Q: What does r²SCAN on r²SCAN+rVV10 geometries give for the reaction Si-O + CH3OH → Si-OCH3 + H-O of one molecule with one Si-O bond in a-HfSiO4 (site-averaged over 3 representative bonds) (remark: barely checked against measurements; a learned potential made the glass; probably about 0.2 eV too low, to judge by coupled cluster on molecules; the search is unsure in glasses with a metal; at some sites the attacked bond doesn't fully break; at some sites a higher saddle may lie on the way; at some sites it includes the molecule's move from another atom, where it may react more easily)?
A: The barrier height from the molecule's lowest-energy configuration adjacent to the bond is 1.62 eV.

Task: estimate the HSE06-D3(BJ)//r²SCAN+rVV10 result for the reaction GeH2C4H9* → GeH3* + CH2C(CH3)2(g) (β-hydride elimination; the group's β H atom goes to the Ge atom that bore the alkyl) at the two atoms of one dimer (Ge-GeH2C4H9 and Ge-H) on otherwise H-covered Si(001)-2×1, with its top layer of Ge (2.36 nm² cell) (remark: not checked against measurements).
Answer: reaction barrier 3.41 eV and E(TS) − E(adsorbed products) 2.34 eV

Task: estimate the rev-vdW-DF2//r²SCAN+rVV10 result for the reaction O-H* + InMe2(dmp) → O-InMe(dmp)* + CH4 (first ligand exchange; dmp = 3-dimethylaminopropyl) on hydroxylated α-Al2O3(0001) surface bearing 15.3 bridging OH per nm² (simulation cell of area 1.37 nm²) (remark: r2SCAN+rVV10 missed its lab check on barriers).
Answer: activation energy from the adsorbed state 0.99 eV, E(TS) − E(separated reactants) 0.07 eV, E(TS) − E(adsorbed products) 1.46 eV and overall activation energy (maximum energy increase from any state to any later state, including desorption) 0.99 eV

Task: estimate the RPBE//r²SCAN+rVV10 result for the etch step (*Si)3SiCl + H(g) → (*Si)2SiHCl + *Si• (H• breaking the Si-Si back bond) on Cl-terminated Si(111) with one Cl per top-layer Si atom (cell area 1.15 nm²) (remark: r2SCAN+rVV10 missed its lab check on barriers; semilocal DFT tends to lower or remove radicals' barriers; the saddle may be that of another motion).
Answer: activation energy from the adsorbed state 0.41 eV, energy of the TS referenced to the separated reactants 0.49 eV, reverse barrier 0.79 eV and overall activation barrier (maximum energy increase from any state to a subsequent one) 0.49 eV

Task: estimate the HSE06-D3(BJ)//r²SCAN+rVV10 with a CCSD(T) cluster correction result for the reaction NH3 → NH2* + H* (dissociative adsorption) on bare siloxane-terminated α-quartz SiO2(0001) (simulation cell of area 1.44 nm²) (remark: r2SCAN+rVV10 missed its lab check on barriers; another bond may react more easily; may be largely strain; the saddle may be that of another motion).
Answer: activation energy, taken as the largest minimum-to-saddle rise 2.37 eV, E(TS) − E(separated reactants) 2.22 eV, reverse activation energy (largest rise from a minimum to a saddle point) 0.38 eV and overall Ea (max. rise from any state to a later state) 2.37 eV

Task: estimate the rev-vdW-DF2//r²SCAN+rVV10 result for the reaction Ti(NMe2)4 → Ti(NMe2)3* + NMe2* (dissociative adsorption) on clean (110) surface of Cu (surface supercell of 1.08 nm²) (remark: r2SCAN+rVV10 missed its lab check on barriers; a structure isn't fully relaxed; crowded by its periodic images).
Answer: activation energy from the adsorbed state 0.74 eV, apparent barrier referenced to separated reactants -0.83 eV, reverse barrier 0.60 eV and effective energy barrier (largest climb from any state to any later state on the path) 0.74 eV

Task: estimate the PBE0-D3(BJ) on r²SCAN+rVV10 geometries result for the reaction B-O + HBr → B-Br + H-O of one molecule with one B-O bond in borophosphosilicate glass (BPSG) with 3 B and 2 P atoms per 14 Si atoms (Si28B6P4O75 cell) (at the bond with the lowest-energy activated complex found) (remark: barely checked against measurements; the glass is a bond-switching model; probably about 0.2 eV too low, to judge by coupled cluster on molecules; the attacked bond doesn't fully break).
Answer: barrier height from the molecule's lowest-energy configuration adjacent to the bond 1.10 eV

Q: What does RPBE//r²SCAN+rVV10 give for the ligand transfer F* + Sn(acac)2 → acac* + SnF(acac), which hands acac to a top Hf atom (originally bonded to 6 F) on HfF4(100) (1.52 nm² cell) (remark: r2SCAN+rVV10 missed its lab check on barriers; a lower path may exist; no saddle was found)?
A: The activation energy from the adsorbed state is -0.76 eV.

Q: What does rev-vdW-DF2//r²SCAN+rVV10 give for the etch step (*N)2(*NH)SiF + HCl(g) → (*N)(*NH)SiClF + *NH (HCl breaking the Si-N back bond (to *N)) on amorphous Si3N4 substrate covered with NH2 at 4.3 per nm² and NH at 4.3 per nm² (site: Si, initial bonds: F 1.61 Å, N 1.70 Å, N 1.78 Å, N 1.82 Å, bond broken: 1.78 Å, cell area: 1.16 nm²) (remark: r2SCAN+rVV10 missed its lab check on barriers; a higher saddle may lie on the way; a proton is already shared or passed in the adsorbed state; its edge-sharing tetrahedra may be unusually reactive; one patch of a glass that a learned potential made; one site of one small amorphous model; the saddle covers only part of the step; the surface is metastable, as it has a lower form)?
A: The activation energy from the adsorbed state is 1.44 eV.

Q: What does RPBE//r²SCAN+rVV10 give for the reaction Ge-H* + MgCp2 → Ge-Mg(C5H5)* + CpH (ligand exchange on a hydrogen-ended surface) on Ge(100)-(2×1):H, one H per surface dimer atom (surface supercell of 1.28 nm²) (remark: not checked against measurements)?
A: The activation energy from the adsorbed state is 1.22 eV, the apparent barrier referenced to separated reactants is 1.60 eV, the reverse activation barrier measured from the adsorbed final state is 0.84 eV and the overall activation energy, largest rise from any state to a later one, with desorption included is 1.60 eV.

Task: estimate the RPBE//r²SCAN+rVV10 result for the reaction Ga (adatom) + Si (top layer) → Ga (top layer) + Si (adatom) (an adatom's exchange into the top layer) on clean Si0.75Ge0.25(001)-2×1, strained to the lattice of Si (−1.0%) (2.36 nm² cell) (remark: not checked against measurements; a bare dimer is flat rather than buckled in some state; its electronic state is in doubt; one random arrangement of the alloy).
Answer: ΔE‡ 1.50 eV and reverse barrier 0.81 eV

Q: What does r²SCAN+rVV10 give for the ligand transfer F* + Al(NMe2)3 → NMe2* + AlF(NMe2)2, which hands NMe2 to a top Zn atom (originally bonded to 4 F and 1 O) on (10-10) surface of fluorinated wurtzite-type ZnO, 11.9 F atoms/nm² (cell area 1.34 nm²) (remark: this method missed its lab check on barriers; a lower path may exist; its electronic state is in doubt; the surface is metastable, as it has a lower form)?
A: The activation energy from the adsorbed state is 0.86 eV, the energy of the TS referenced to the separated reactants is -1.68 eV and the reverse reaction barrier with the products still adsorbed is 1.09 eV.

Q: What does r²SCAN+rVV10 give for the ligand transfer F* + SiBr(CH3)3 → Br* + SiF(CH3)3, which hands Br to a top Ga atom (originally bonded to 3 F and 2 O) on fluorinated β-Ga2O3(010) with 11.6×10¹⁴ F/cm² (cell area 1.37 nm²) (remark: this method missed its lab check on barriers; the surface is metastable, as it has a lower form)?
A: The activation energy from the adsorbed state is 0.52 eV, the energy of the TS referenced to the separated reactants is -0.56 eV and the reverse reaction barrier with the products still adsorbed is 0.91 eV.

Task: estimate the RPBE//r²SCAN+rVV10 result for the etch step *Ga + *AsH + HF(g) + NH3(g) → *Ga-F + *AsH-H + NH3(g) (HF splitting its H-F bond over Ga and AsH, with NH3 as the proton's relay) on GaAs(110), with one OH on each top Ga and one H on each top As (1.35 nm² cell) (remark: not checked against measurements; the surface is metastable, as it has a lower form).
Answer: activation energy from the adsorbed state 1.69 eV and energy of the TS referenced to the separated reactants 0.89 eV

Task: estimate the RPBE//r²SCAN+rVV10 result for the etch step SF6(g) → F (on 2 Au) + SF5 (on 2 Au), where the SF5 is held only through its F, with no bond from its S to the surface (SF6 breaking its S-F bond) on bare Au(111) (1.16 nm² cell) (remark: not checked against measurements; a higher saddle may lie on the way; the saddle covers only a later part of the step; the saddle may be that of another motion).
Answer: activation energy from the adsorbed state 0.98 eV, energy of the TS referenced to the separated reactants 1.16 eV and overall activation barrier (maximum energy increase from any state to a subsequent one) 1.16 eV

Q: What does PBE0-D3(BJ) on r²SCAN+rVV10 geometries give for the reaction Ti-O + HCl → Ti-Cl + H-O of one molecule with one Ti-O bond in a-TiO2 (at the bond with the lowest-energy activated complex found) (remark: barely checked against measurements; a learned potential made the glass; probably about 0.2 eV too low, to judge by coupled cluster on molecules; the search is unsure in glasses with a metal; the molecule may have easier ways to react; the attacked bond doesn't fully break)?
A: The barrier height from the molecule's lowest-energy configuration adjacent to the bond is 0.05 eV.